| Formula | Space group | Functional | Calculated band gap [eV] |
|---|---|---|---|
| SrAs2Sc2O7 | R32, rhombohedral | DFT (r2SCAN) | 4.45 |